Simulation summary

Q: What does HISS give for N_O-H complex near the a-HfO2/a-InGa3Zn2O8 interface (0.6 Å into the a-InGa3Zn2O8 from interface 1) (remark: one site in one model; a metastable level in HSE06; the passivant doesn't stay bonded at the defect; the same calculation in HSE06 missed its lab check)?
A: The transition level above valence band of amorphous InGa3Zn2O8 (+1/0) is 2.08 eV.

Task: estimate the HSE06 hybrid DFT result for N on O's site with added H near the interface of amorphous Al2O3 on amorphous InGa3Zn2O8 (0.2 Å into the amorphous InGa3Zn2O8 from interface 1) (remark: one site in one model; a metastable level; the passivant doesn't stay bonded at the defect; includes a wider rearrangement of the stack; an unsure charge correction; its depth differs with its charge; this method missed its lab check).
Answer: transition level above valence band of amorphous InGa3Zn2O8 (+6/+5) 1.85 eV